Compound  Symmetry  Case  Method  Result  expt.
manganese (Mn)  Fm-3m, no. 225  -  DFT-PBEsol  density of electronic states g(E) within roughly 0.2 eV on either side of the Fermi level 1.429 states/eV per atom; mean magnitude of the group velocity on the Fermi surface 4.129 10⁵ m/s; Hill-averaged shear modulus GH 143.2 GPa; Young's modulus (Voigt–Reuss–Hill average) 372.3 GPa; elastic stiffness c11 430.2 GPa; elastic stiffness c12 251.3 GPa  Mn (I-43m): shear modulus 80 GPa; Mn (complex cubic, I-43m): Young's modulus 201 GPa
CaCuP  P63/mmc, no. 194  biaxially strained by +0.5% in the (0001) plane  DFT-PBEsol  density of electronic states g(E) within roughly 0.2 eV on either side of the Fermi level 0.154 states/eV per atom; E(ε) − E(0) 0.497 meV/atom  -
Heusler LiAg2In  -  -  DFT-PBEsol  density of electronic states g(E) within roughly 0.2 eV on either side of the Fermi level 0.270 states/eV per atom; mean magnitude of the group velocity on the Fermi surface 12.64 10⁵ m/s; direction-averaged Drude plasma frequency 8.216 eV; ρ0λ averaged over transport directions 9.418 10⁻¹⁶ Ω m²  -
face-centered cubic iridium  -  external pressure of 12 GPa  DFT-PBE  density of electronic states g(E) within roughly 0.2 eV on either side of the Fermi level 0.890 states/eV per atom; mean magnitude of the group velocity on the Fermi surface 8.092 10⁵ m/s  -
Ti2Ni2GeSi3  Pm, no. 6  ε_[100] = +2%, uniaxial  r2SCAN+rVV10  density of electronic states g(E) within roughly 0.2 eV on either side of the Fermi level 0.577 states/eV per atom  -
tin carbide (SnC)  Pmma, no. 51  -  DFT-r2SCAN  density of electronic states g(E) within roughly 0.2 eV on either side of the Fermi level 0.316 states/eV per atom  -
MoReSe4  P-6m2, no. 187  -  WC  density of electronic states g(E) within roughly 0.2 eV on either side of the Fermi level 0.550 states/eV per atom  -
Ru3Co  Imm2, no. 44  -  WC  density of electronic states g(E) within roughly 0.2 eV on either side of the Fermi level 1.101 states/eV per atom; mean magnitude of the group velocity on the Fermi surface 3.768 10⁵ m/s; spin polarization ratio near the Fermi energy 5.87 %; largest local spin magnetic moment μ_spin 0.407 μ_B  -
face-centered cubic ruthenium  -  -  DFT-PBE  density of electronic states g(E) within roughly 0.2 eV on either side of the Fermi level 1.099 states/eV per atom; mean magnitude of the group velocity on the Fermi surface 6.714 10⁵ m/s; Hill-averaged shear modulus GH 188.0 GPa; Young's modulus (Voigt–Reuss–Hill average) 469.5 GPa; elastic stiffness c11 477.5 GPa; elastic stiffness c12 228.6 GPa  Ru (P63/mmc): shear modulus 172 GPa, Young's modulus 430 GPa
KGdIr2Se6  P4/mmm  +2.4% biaxial strain in the (001) plane  DFT-PBE  density of electronic states g(E) within roughly 0.2 eV on either side of the Fermi level 0.738 states/eV per atom; spin polarization ratio near the Fermi energy -1.24 %; ⟨σ∥⟩ (tension positive) 2.019 GPa  -
B2 nickel monoaluminide  -  external pressure of 8 GPa  DFT-r2SCAN  density of electronic states g(E) within roughly 0.2 eV on either side of the Fermi level 0.381 states/eV per atom; mean magnitude of the group velocity on the Fermi surface 7.800 10⁵ m/s; m.p. 2395 K  NiAl (B2, Pm-3m) at ambient pressure: melting point 1682 °C (DTA)
calcite-type vanadium borate  -  biaxially strained by -1% in the (0001) plane  DFT-PBEsol  density of electronic states g(E) within roughly 0.2 eV on either side of the Fermi level 0.390 states/eV per atom; spin polarization ratio near the Fermi energy 100 %; largest local spin magnetic moment μ_spin 1.888 μ_B; E(ε) − E(0) 2.274 meV/atom; ⟨σ∥⟩ (tension positive) -4.249 GPa  -
Au  Fm-3m  -  DFT-r2SCAN  density of electronic states g(E) within roughly 0.2 eV on either side of the Fermi level 0.271 states/eV per atom; mean magnitude of the group velocity on the Fermi surface 14.23 10⁵ m/s; Hill-averaged shear modulus GH 18.46 GPa; Young's modulus (Voigt–Reuss–Hill average) 53.25 GPa; elastic stiffness c11 169.4 GPa; elastic stiffness c12 147.5 GPa  shear modulus 27.6 GPa (polycrystal, wire, torsional vibration), Young's modulus 80 GPa (fcc, 298 K), C11 186 GPa (fcc), C12 157 GPa (single crystal, 298 K, adiabatic)
MoPF  P-6m2, no. 187  -  rev-vdW-DF2  density of electronic states g(E) within roughly 0.2 eV on either side of the Fermi level 1.049 states/eV per atom  -
Al2Se2Te  R3m, no. 160  -  r2SCAN+D3(BJ)  density of electronic states g(E) within roughly 0.2 eV on either side of the Fermi level 0.189 states/eV per atom  -
CuHg4As3  P-6m2, no. 187  -  PBE+D3(BJ)  density of electronic states g(E) within roughly 0.2 eV on either side of the Fermi level 0.381 states/eV per atom  -
TaNbC2  R-3m  +2.25% biaxial strain in the (0001) plane, other dimensions held  DFT (LDA)  density of electronic states g(E) within roughly 0.2 eV on either side of the Fermi level 0.347 states/eV per atom; mean magnitude of the group velocity on the Fermi surface 7.299 10⁵ m/s; E(ε) − E(0) 24.68 meV/atom; ⟨σ∥⟩ (tension positive) 16.62 GPa  -
CoTiPSb  P3m1, no. 156  external pressure of 2 GPa  DFT-PBEsol  density of electronic states g(E) within roughly 0.2 eV on either side of the Fermi level 0.836 states/eV per atom; mean magnitude of the group velocity on the Fermi surface 2.656 10⁵ m/s  -
CsCl-type ruthenium aluminide  -  +2% equibiaxial strain in (001), other strain components zero  DFT-PBEsol  density of electronic states g(E) within roughly 0.2 eV on either side of the Fermi level 0.832 states/eV per atom; mean magnitude of the group velocity on the Fermi surface 5.343 10⁵ m/s; E(ε) − E(0) 15.05 meV/atom; ⟨σ∥⟩ (tension positive) 8.932 GPa  -
Zr3Ga2  P4/mbm, no. 127  -  DFT (LDA)  density of electronic states g(E) within roughly 0.2 eV on either side of the Fermi level 1.072 states/eV per atom  -
HfTi2Fe  P4/mmm  -  DFT-PBE  density of electronic states g(E) within roughly 0.2 eV on either side of the Fermi level 1.034 states/eV per atom; mean magnitude of the group velocity on the Fermi surface 3.033 10⁵ m/s  -
GaIn2N2As  P3m1, no. 156  -  optB86b-vdW  density of electronic states g(E) within roughly 0.2 eV on either side of the Fermi level 0.097 states/eV per atom  -
Co2PdNiGe4  Pm, no. 6  +1.5% equibiaxial strain in (001), other strain components zero  DFT-r2SCAN  density of electronic states g(E) within roughly 0.2 eV on either side of the Fermi level 0.390 states/eV per atom  -
shandite Co3In2S2  -  shear strain of +2.25% between the [0001] and [11-20] directions  RPBE  density of electronic states g(E) within roughly 0.2 eV on either side of the Fermi level 0.697 states/eV per atom  -